Task: estimate the r2SCAN result for Cd₃S₂Te (space group P3m1, #156).
Answer: formation energy -0.69 eV/atom

Task: estimate the r2SCAN result for CaSbAsO₆ (space group P312, #149).
Answer: formation energy -1.99 eV/atom

Q: What does SevenNet-l3i5 (machine-learned potential) give for BeZn₂Se₃ (space group P3m1, #156)?
A: The formation energy is -0.72 eV/atom.

Task: estimate the PBEsol result for W₂N (space group P6₃/mmc, #194).
Answer: formation energy -0.33 eV/atom
As measured, W2N (Fm-3m) has a formation enthalpy of -17 kcal/mol (298 K).

Task: estimate the MACE-MPA-0 (machine-learned potential) result for RuSi (space group Pnma, #62).
Answer: formation energy -0.60 eV/atom
As measured, RuSi (phase not stated) has a formation enthalpy of -67 kJ/mol (298 K).

Q: What does LDA give for K₃AuS₂ (space group R3̄c, #167)?
A: The formation energy is -1.09 eV/atom.

Q: What does vdW-DF-cx give for Ti₃RuPd₄ (space group P4/mmm, #123) (remark: doubtful: it includes the strain energy of another functional's geometry)?
A: The formation energy is -0.66 eV/atom.

Task: estimate the PBEsol result for Mg₃Zn₃SiO₈ (space group C2/m, #12).
Answer: formation energy -2.23 eV/atom

Q: What does BEEF-vdW give for MgPt₃O₈ (space group R3̄m, #166)?
A: The formation energy is -0.76 eV/atom.

Task: estimate the PBEsol result for Sr2MnWO6 (space group I4/m) (remark: not the ground state).
Answer: formation energy -2.52 eV/atom

Q: What does HSE06 give for Hf₃TaN₃ (space group R3m, #160)?
A: The formation energy is -1.31 eV/atom.

Q: What does rSCAN give for TiSn₃S₃Se₅ (space group P3m1, #156) (remark: doubtful: it includes the strain energy of another functional's geometry)?
A: The formation energy is -0.65 eV/atom.

Task: estimate the SevenNet-l3i5 (machine-learned potential) result for YCu2Zn3 (space group P6/mmm).
Answer: formation energy -0.32 eV/atom

Task: estimate the HSE06 result for ordered Cd₀.₇₅Hg₀.₂₅Pt (space group I4/mmm, #139).
Answer: formation energy -0.39 eV/atom

Q: What does PET-MAD-S 1.6 (machine-learned potential) give for IrAu₃ (space group I4/mmm, #139)?
A: The formation energy is 0.35 eV/atom.

Task: estimate the PET-MAD-S 1.6 (machine-learned potential) result for Y₃AgAu₂Cu₃In₃ (space group Imm2, #44).
Answer: formation energy -0.49 eV/atom

Q: What does LDA give for Mg₂LaAs₂ (space group P3̄m1, #164)?
A: The formation energy is -0.97 eV/atom.

Q: What does r2SCAN give for Ga₂S₂Se (space group I4₁md, #109)?
A: The formation energy is -0.78 eV/atom.

Task: estimate the SevenNet-0 (machine-learned potential) result for ordered ZrPtGe₀.₅Sn₀.₅ (space group R3m, #160).
Answer: formation energy -0.96 eV/atom

Task: estimate the HSE06 result for KRbCu₂ZrTe₄ (space group P2, #3).
Answer: formation energy -0.90 eV/atom

Q: What does PBEsol give for KAuS₂ (space group Pmmm, #47)?
A: The formation energy is -0.57 eV/atom.

Task: estimate the r²SCAN+rVV10 result for Sr2RuRhSi2 (space group P-4m2) (remark: doubtful: it includes the strain energy of another functional's geometry).
Answer: formation energy -0.73 eV/atom

Task: estimate the r2SCAN result for Sr₂Au₃Pb (space group R3̄m, #166).
Answer: formation energy -0.57 eV/atom

Q: What does r2SCAN give for AgPF₄ (space group P4/mmm, #123)?
A: The formation energy is -1.40 eV/atom.

Task: estimate the PBEsol result for RbScTe₂ (space group P6₃/mmc, #194).
Answer: formation energy -1.23 eV/atom

Q: What does HSE06 give for NaSnH (space group Ama2, #40)?
A: The formation energy is -0.08 eV/atom.

Task: estimate the HSE06 result for ordered In₀.₄Ga₀.₄Al₀.₂Sb (space group R3m, #160) (remark: doubtful: it includes the strain energy of another functional's geometry).
Answer: formation energy -0.23 eV/atom

Q: What does r2SCAN give for CaNbO3 (space group Imma)?
A: The formation energy is -3.04 eV/atom.

Q: What does PBEsol give for VP₂ (space group C2/m, #12)?
A: The formation energy is -0.75 eV/atom.

Q: What does r²SCAN-L give for Mg7Ga (space group Fm-3m)?
A: The formation energy is -0.01 eV/atom.

Task: estimate the PET-OMAD-S (machine-learned potential) result for MgAl₂Te₄ (space group I422, #97).
Answer: formation energy -0.40 eV/atom

Q: What does LAK give for Mg2SeTe (space group R-3m) (remark: doubtful: it includes the strain energy of another functional's geometry)?
A: The formation energy is -1.01 eV/atom.